Simulation summary

| Compound | Symmetry | System | Method | Result |
|---|---|---|---|---|
| HfN | P63/mmc | -1.6% uniaxial strain along [0001] | GGA-PBE | lowest q = 0 optical phonon frequency ν_opt (minus sign if imaginary) 139.0 cm^-1 |
| LiAl | Fd-3m, #227 | at the lattice parameters of LiGa | GGA-PBEsol | density of states within about 0.2 eV of the Fermi energy 0.171 states/eV per atom; mean Fermi velocity ⟨vF⟩ 5.242 10⁵ m/s |